Computed values

high-temperature clinoenstatite (magnesium metasilicate) (C2/c) (at 2.5 GPa) was studied in rigid-ion Morse (force field), where its relative enthalpy ΔH vs. the Cm polymorph equals -265.1 meV per atom.